DFT results

Task: estimate the r2SCAN on HSE06 geometries result for the Ta_i defect in β-Si3N4 (spin-1 center in the +1 charge state, symmetry close to S6).
Answer: total nitrogen spin population 0.38 electrons, total silicon spin population 0.14 electrons and total tantalum spin population 1.48 electrons

Q: What does r2SCAN on HSE06 geometries give for the (O_N + Vac_Si) complex in N2 O1 Si2 (Cmc21, No. 36) (spin-1/2 center with charge 0 and roughly C1 symmetry)?
A: The total nitrogen spin population is 0.89 electrons, the total oxygen spin population is 0.07 electrons and the total silicon spin population is 0.04 electrons.